Simulation summary

We ran ωB97X-D3(BJ) on gaseous BCl2(hfac)⁻ (doublet, anion of: dichloro(hexafluoroacetylacetonato)borane) and found that its O–B–O interatomic angle is 112 degrees.